r2SCAN+rVV10 predicts that XeF2 adsorbed on the hydroxylated bixbyite Y2O3 (111) surface (3.1 bridging OH nm⁻²) (molecular adsorption, coverage 0.52 nm⁻²) (remark: not checked against measurements; at best metastable, as a reacted form is lower in r2SCAN+rVV10) has an electronic adsorption energy ΔE_ads, exothermic negative of -0.70 eV.
r2SCAN+rVV10 with PBEsol's Born charges and ε∞ gives Hf-substituted anatase TiO2 (1 Hf on Ti sites per 16 formula units) (stress-free, space group P-4m2, the ideal anatase cell's axes a ≤ b, single domain at 0 K and fixed strain) (remark: this method missed its lab check) a mean zero-frequency dielectric permittivity ε(0) of 50.1, a static dielectric constant along a of 61.9, an ε_b(0) of 61.9 and a c-axis static κ of 26.4.
rev-vdW-DF2 gives Ga(iPr)3 adsorbed on bare Cu(111) (molecular adsorption, coverage 0.67 nm⁻²) (remark: the same calculation in r2SCAN+rVV10 missed its lab check; at best metastable, as a reacted form is lower in r2SCAN+rVV10) an electronic adsorption energy ΔE_ads, exothermic negative of -0.93 eV.
transition-state theory on r2SCAN+rVV10 predicts that HfI4 adsorbed on a full inhibitor layer of (dimethylamino)trimethylsilane (bound by SiMe3(NMe2) + H* → SiC3H9* + C2H7N; 2.8 per nm²) on non-crystalline SiO2 with 4.1 surface OH groups per square nanometer (lateral cell area 1.45 nm², under 10 Pa of gas) (remark: not checked against measurements; one patch of a glass that a learned potential made; the slab has a lower form; with estimated vibrations) has a base-10 logarithm of the equilibrium fractional coverage of the intact adsorbate at 250 °C, without reactions of -10.7.